First-principles data

Crystal & Space group & Method & Result & measured \\
\hline
monoclinic CaC$_{2}$-III & - & r2SCAN meta-GGA & electrons' distance to the next band at their edge 2.22 eV; holes' least distance to the next band, among the states near their edge 0.12 eV; hole mass in the lightest direction 2.52 mₑ; hole mass in the heaviest direction 8.70 mₑ; distance from the holes' edge to the other spin's 0.00 eV; holes' distance to the next band at their edge 0.27 eV & - \\
SrAu2SnSe4 & I222 & r2SCAN meta-GGA & electrons' distance to the next band at their edge 1.39 eV; holes' least distance to the next band, among the states near their edge 0.92 eV; hole mass in the lightest direction 0.36 mₑ; hole mass in the heaviest direction 2.21 mₑ; distance from the holes' edge to the other spin's 0.00 eV; holes' distance to the next band at their edge 1.02 eV & - \\
orthorhombic AlGeAsO$_{6}$ & No. 31 & r2SCAN+rVV10 & electrons' distance to the next band at their edge 0.84 eV; holes' least distance to the next band, among the states near their edge 0.15 eV; hole mass in the lightest direction 1.19 mₑ; hole mass in the heaviest direction 2.06 mₑ; distance from the holes' edge to the other spin's 0.00 eV; holes' distance to the next band at their edge 0.43 eV & - \\
trigonal Cs$_{3}$AuI$_{2}$ & No. 164 & r2SCAN+rVV10 & electrons' distance to the next band at their edge 0.40 eV; holes' least distance to the next band, among the states near their edge 0.61 eV; hole mass in the lightest direction 2.03 mₑ; hole mass in the heaviest direction 3.92 mₑ; distance from the holes' edge to the other spin's 0.00 eV; holes' distance to the next band at their edge 0.80 eV & - \\
orthorhombic BaB$_{2}$Se$_{6}$ & No. 64 & r2SCAN+rVV10 & electrons' distance to the next band at their edge 0.42 eV; holes' least distance to the next band, among the states near their edge 0.35 eV; hole mass in the lightest direction 0.43 mₑ; hole mass in the heaviest direction 1.30 mₑ; distance from the holes' edge to the other spin's 0.00 eV; holes' distance to the next band at their edge 0.44 eV & - \\
chalcopyrite BeSiN$_{2}$ & - & r2SCAN meta-GGA & electrons' distance to the next band at their edge 2.72 eV; holes' least distance to the next band, among the states near their edge 0.00 eV; hole mass in the lightest direction 1.10 mₑ; hole mass in the heaviest direction 1.11 mₑ; distance from the holes' edge to the other spin's 0.00 eV; holes' distance to the next band at their edge 0.02 eV & - \\
monoclinic GaCl$_{3}$ & No. 14 & r2SCAN meta-GGA & electrons' distance to the next band at their edge 0.55 eV; holes' least distance to the next band, among the states near their edge 0.00 eV; hole mass in the lightest direction 2.84 mₑ; hole mass in the heaviest direction 19.33 mₑ; distance from the holes' edge to the other spin's 0.00 eV; holes' distance to the next band at their edge 0.10 eV & - \\
alpha-Al$_{2}$O$_{3}$ & - & r2SCAN meta-GGA & electrons' distance to the next band at their edge 2.98 eV; holes' least distance to the next band, among the states near their edge 0.00 eV; hole mass in the lightest direction 2.26 mₑ; hole mass in the heaviest direction 4.61 mₑ; distance from the holes' edge to the other spin's 0.00 eV; holes' distance to the next band at their edge 0.04 eV & - \\
trigonal LiLu$_{2}$AgO$_{4}$ & No. 164 & r2SCAN+rVV10 & electrons' distance to the next band at their edge 1.99 eV; holes' least distance to the next band, among the states near their edge 0.54 eV; hole mass in the lightest direction 1.79 mₑ; hole mass in the heaviest direction 10.14 mₑ; distance from the holes' edge to the other spin's 0.00 eV; holes' distance to the next band at their edge 0.72 eV & - \\
hexagonal CF & No. 186 & r2SCAN+rVV10 & electrons' distance to the next band at their edge 0.73 eV; holes' least distance to the next band, among the states near their edge 0.00 eV; hole mass in the lightest direction 0.72 mₑ; hole mass in the heaviest direction 41.93 mₑ; distance from the holes' edge to the other spin's 0.00 eV; holes' distance to the next band at their edge 0.00 eV & - \\
hexagonal Sn$_{6}$SiO$_{8}$ & No. 186 & r2SCAN meta-GGA & electrons' distance to the next band at their edge 0.71 eV; holes' least distance to the next band, among the states near their edge 0.00 eV; hole mass in the lightest direction 3.74 mₑ; hole mass in the heaviest direction 4.00 mₑ; distance from the holes' edge to the other spin's 0.00 eV; holes' distance to the next band at their edge 0.15 eV & - \\
SrLaAlO4 & I4mm & r2SCAN meta-GGA & electrons' distance to the next band at their edge 1.73 eV; holes' least distance to the next band, among the states near their edge 0.16 eV; hole mass in the lightest direction 1.41 mₑ; hole mass in the heaviest direction 2.33 mₑ; distance from the holes' edge to the other spin's 0.00 eV; holes' distance to the next band at their edge 0.72 eV & - \\
cubic SiC & No. 220 & r2SCAN meta-GGA & electrons' distance to the next band at their edge 4.02 eV; holes' least distance to the next band, among the states near their edge 0.00 eV; hole mass in the lightest direction 0.71 mₑ; hole mass in the heaviest direction 0.71 mₑ; distance from the holes' edge to the other spin's 0.00 eV; holes' distance to the next band at their edge 0.00 eV & SiC (4H, P63mc): hole mass 1 m_e (density-of-states) \\
ScSbO4 & I41/a & r2SCAN+rVV10 & electrons' distance to the next band at their edge 1.04 eV; holes' least distance to the next band, among the states near their edge 0.42 eV; hole mass in the lightest direction 1.82 mₑ; hole mass in the heaviest direction 1.89 mₑ; distance from the holes' edge to the other spin's 0.00 eV; holes' distance to the next band at their edge 0.51 eV & - \\
BiTiRuO6 & P312 & r2SCAN+rVV10 & electrons' distance to the next band at their edge 0.23 eV; holes' least distance to the next band, among the states near their edge 0.53 eV; hole mass in the lightest direction 0.61 mₑ; hole mass in the heaviest direction 0.62 mₑ; distance from the holes' edge to the other spin's 0.00 eV; holes' distance to the next band at their edge 0.65 eV & - \\
BeTe & F-43m & r2SCAN+rVV10 & electrons' distance to the next band at their edge 0.67 eV; holes' least distance to the next band, among the states near their edge 0.00 eV; hole mass in the lightest direction 0.41 mₑ; hole mass in the heaviest direction 0.41 mₑ; distance from the holes' edge to the other spin's 0.00 eV; holes' distance to the next band at their edge 0.00 eV & - \\
Ge7Si3O20 & Cmmm & r2SCAN meta-GGA & electrons' distance to the next band at their edge 1.56 eV; holes' least distance to the next band, among the states near their edge 0.05 eV; hole mass in the lightest direction 1.21 mₑ; hole mass in the heaviest direction 2.30 mₑ; distance from the holes' edge to the other spin's 0.00 eV; holes' distance to the next band at their edge 0.40 eV & - \\
orpiment (As$_{2}$S$_{3}$) & No. 14 & r2SCAN meta-GGA & electrons' distance to the next band at their edge 0.33 eV; holes' least distance to the next band, among the states near their edge 0.14 eV; hole mass in the lightest direction 0.41 mₑ; hole mass in the heaviest direction 5.84 mₑ; distance from the holes' edge to the other spin's 0.00 eV; holes' distance to the next band at their edge 0.32 eV & - \\
rhombohedral Ga$_{3}$Al$_{2}$O$_{6}$(AsO$_{4}$) & No. 148 & r2SCAN+rVV10 & electrons' distance to the next band at their edge 0.97 eV; holes' least distance to the next band, among the states near their edge 0.46 eV; hole mass in the lightest direction 4.07 mₑ; distance from the holes' edge to the other spin's 0.00 eV; holes' distance to the next band at their edge 0.87 eV & - \\
calcite-type InBO$_{3}$ & No. 167 & r2SCAN+rVV10 & electrons' distance to the next band at their edge 3.54 eV; holes' least distance to the next band, among the states near their edge 0.20 eV; hole mass in the lightest direction 1.36 mₑ; hole mass in the heaviest direction 3.93 mₑ; distance from the holes' edge to the other spin's 0.00 eV; holes' distance to the next band at their edge 0.56 eV & - \\
trigonal MgSnF$_{6}$ & No. 163 & r2SCAN+rVV10 & electrons' distance to the next band at their edge 1.33 eV; holes' least distance to the next band, among the states near their edge 0.00 eV; hole mass in the lightest direction 11.33 mₑ; hole mass in the heaviest direction 12.51 mₑ; distance from the holes' edge to the other spin's 0.00 eV; holes' distance to the next band at their edge 0.00 eV & - \\
rhombohedral CaSnF$_{6}$ & No. 148 & r2SCAN meta-GGA & electrons' distance to the next band at their edge 4.33 eV; holes' least distance to the next band, among the states near their edge 0.00 eV; hole mass in the lightest direction 31.87 mₑ; hole mass in the heaviest direction 32.56 mₑ; distance from the holes' edge to the other spin's 0.00 eV; holes' distance to the next band at their edge 0.07 eV & - \\
monoclinic GeSi$_{2}$O$_{6}$ & No. 5 & r2SCAN+rVV10 & electrons' distance to the next band at their edge 3.78 eV; holes' least distance to the next band, among the states near their edge 0.08 eV; hole mass in the lightest direction 3.34 mₑ; hole mass in the heaviest direction 12 mₑ; distance from the holes' edge to the other spin's 0.00 eV; holes' distance to the next band at their edge 0.32 eV & - \\
tetragonal MgC$_{2}$ & No. 136 & r2SCAN+rVV10 & electrons' distance to the next band at their edge 2.90 eV; holes' least distance to the next band, among the states near their edge 0.00 eV; hole mass in the lightest direction 1.15 mₑ; hole mass in the heaviest direction 1.74 mₑ; distance from the holes' edge to the other spin's 0.00 eV; holes' distance to the next band at their edge 0.00 eV & - \\
cubic Cs$_{2}$AgYF$_{6}$ & No. 225 & r2SCAN+rVV10 & electrons' distance to the next band at their edge 2.16 eV; holes' least distance to the next band, among the states near their edge 0.00 eV; hole mass in the lightest direction 4.27 mₑ; hole mass in the heaviest direction 4.27 mₑ; distance from the holes' edge to the other spin's 0.00 eV; holes' distance to the next band at their edge 0.00 eV & - \\
GaVI2Br & Cmcm & r2SCAN+rVV10 & electrons' distance to the next band at their edge 0.30 eV; holes' least distance to the next band, among the states near their edge 0.00 eV; hole mass in the lightest direction 1.34 mₑ; hole mass in the heaviest direction 2.14 mₑ; distance from the holes' edge to the other spin's 1.19 eV; holes' distance to the next band at their edge 0.16 eV & - \\
rhombohedral Ge$_{5}$O(AsO$_{4}$)$_{6}$ & No. 148 & r2SCAN+rVV10 & electrons' distance to the next band at their edge 1.84 eV; holes' least distance to the next band, among the states near their edge 0.00 eV; hole mass in the lightest direction 3.76 mₑ; hole mass in the heaviest direction 9.85 mₑ; distance from the holes' edge to the other spin's 0.00 eV; holes' distance to the next band at their edge 0.00 eV & - \\
Mg2ZnO3 & C2/m & r2SCAN meta-GGA & electrons' distance to the next band at their edge 3.86 eV; holes' least distance to the next band, among the states near their edge 0.00 eV; hole mass in the lightest direction 0.83 mₑ; hole mass in the heaviest direction 5.63 mₑ; distance from the holes' edge to the other spin's 0.00 eV; holes' distance to the next band at their edge 0.14 eV & - \\
triclinic KNaAg$_{4}$V$_{2}$O$_{8}$ & No. 2 & r2SCAN+rVV10 & electrons' distance to the next band at their edge 0.90 eV; holes' least distance to the next band, among the states near their edge 0.50 eV; hole mass in the lightest direction 0.96 mₑ; hole mass in the heaviest direction 3.20 mₑ; distance from the holes' edge to the other spin's 0.00 eV; holes' distance to the next band at their edge 0.73 eV & - \\
monoclinic SbAsO$_{5}$ & No. 5 & r2SCAN+rVV10 & electrons' distance to the next band at their edge 3.08 eV; holes' least distance to the next band, among the states near their edge 0.03 eV; hole mass in the lightest direction 2.44 mₑ; hole mass in the heaviest direction 7.51 mₑ; distance from the holes' edge to the other spin's 0.00 eV; holes' distance to the next band at their edge 0.27 eV & - \\
cubic Cs$_{4}$AuI$_{3}$ & No. 229 & r2SCAN+rVV10 & electrons' distance to the next band at their edge 1.12 eV; holes' least distance to the next band, among the states near their edge 0.67 eV; hole mass in the lightest direction 1.79 mₑ; hole mass in the heaviest direction 1.79 mₑ; distance from the holes' edge to the other spin's 0.00 eV; holes' distance to the next band at their edge 0.83 eV & - \\
HgF2 & P42/mnm & r2SCAN+rVV10 & electrons' distance to the next band at their edge 4.57 eV; holes' least distance to the next band, among the states near their edge 0.00 eV; hole mass in the lightest direction 1.33 mₑ; hole mass in the heaviest direction 2.66 mₑ; distance from the holes' edge to the other spin's 0.00 eV; holes' distance to the next band at their edge 1.19 eV & - \\